[r2SCAN+rVV10] GeTe3 in Pmm2, neutral Ge vacancy, Ge-rich: formation enthalpy = -0.04 eV
[G0W0@r2SCAN (with r2SCAN's spin-orbit coupling added)] ZnInGaON2 in Cc: computed E_g^dir (G0W0+SOC) = 2.03 eV, computed direct QP gap minus fundamental QP gap (G_0W_0, SOC included) = 0.00 eV
[r2SCAN] orthorhombic tantalum hemicarbide (111) surface in Cmce, no. 64: work function Φ = 4.19 eV
[r2SCAN+rVV10] orthorhombic CuSm2CsSe4 (130) surface in Cmcm, no. 63, terminated at a different atomic plane (remark: may be polar): surface energy per unit area = 0.83 J m-2
[r2SCAN] monoclinic K3SiPo3 in C2/c, no. 15: r2SCAN high-frequency relative permittivity = 5.73
[r2SCAN] cubic Ir2VTi3O (110) surface in Fd-3m, no. 227: surface energy per unit area = 2.44 J m-2
[r2SCAN] rhombohedral ZnAg4Ca3As4S12 in R3, no. 146: cell volume per atom = 25.4 Å3/atom
[r2SCAN] orthorhombic ordered Sn0.25Ge0.5Si0.25 in Pna2_1, no. 33: magnetic moment = 0.00 μB per atom